Calculated properties

formula, symmetry, system, functional, remark, result, measured
Ni₂TeSe₃, #166, -, PBEsol+DMFT, -, largest persistent d-electron local moment in the paramagnet 0.100 μ_B; largest unscreened (instantaneous) d-shell local moment 1.083 μ_B; mass enhancement factor 1.117, -
CoSn₄, #68, "(010) face, 5.7 Å thick", DFT-LDA, -, vacuum work function 4.2 eV, -
Ta₂CrCo, #123, -, HSEsol, -, average DOS within approximately ±0.4 eV of the Fermi level 0.553 states/eV per atom, -
Mo₃ReS₄Se₄, #25, -, r2SCAN+D3(BJ), -, average DOS within approximately ±0.4 eV of the Fermi level 0.220 states/eV per atom, -
hafnium monosulfide, #109, "(110) face, 11.9 Å thick", HSEsol, -, calculated bandgap energy 0.2 eV, -
CaAg₂Se₂, #164, "(112̄0) face, 4.3 Å thick", r2SCAN meta-GGA, -, electron affinity 3.4 eV, -
Ga₆Te₅Se, #8, "two-dimensional crystal, 1 ML", HSE06+D3, -, energy of cleavage 0.2 J m-2, -
ZrV2, P63/mmc, "(10-10) surface, 13.4 Å film", r2SCAN meta-GGA, -, mean nearest-neighbour (NN) spacing 2.646 Å; slab thickness between the outermost nuclei 12.03 Å; smallest interatomic separation 2.407 Å, -
Sc₈Se₃S₄, #12, "neutral Sc-site vacancy (V_Sc) (next to 3 S and 2 Se), calculated in a cell of 30 atoms", r2SCAN meta-GGA, -, average outward displacement of the defect's nearest neighbors -0.013 Å; largest displacement magnitude among host-lattice atoms 0.142 Å, -
ZrPtSe₄, #12, "two-dimensional crystal, 2L", rev-vdW-DF2, -, electron affinity 4.9 eV, -
EuBi₂O₄Cl, #123, "neutral Bi antisite on the Eu site (Bi_Eu), 32-atom cell, chemical potentials of the pure elements", DFT (PBEsol), -, formation enthalpy 4.8 eV, -
Sr₂Cu₂ZnO₂Se₂, #139, "(100) face, 6.0 Å thick", r2SCAN meta-GGA, -, VBM depth below vacuum 3.5 eV, -
Zr₂PdCu₃In₂, #115, -, r2SCAN meta-GGA, -, average DOS within approximately ±0.4 eV of the Fermi level 0.271 states/eV per atom, -
In₃Ga₂PAs₄, #8, "neutral Ga antisite on the As site (Ga_As) (site 4 of 4), 30-atom cell, chemical potentials of the pure elements", DFT-LDA, doubtful: it includes the strain energy of another functional's geometry, formation enthalpy 1.7 eV, -
La2Pd6Al, P-3m1, -, SevenNet-l3i5 (machine-learned potential), -, volume 20 Å3/atom, -
chalcopyrite cadmium tin diphosphide, #122, "Ge-on-Sn substitution (Ge_Sn), on 1 of 10 sublattice sites", HSE06 hybrid DFT, -, calculated largest gap near EF 1.204 eV; calculated highest occupied to lowest unoccupied eigenvalue gap 1.204 eV, undoped CdSnP2 (I-42d): band gap = 1.2 eV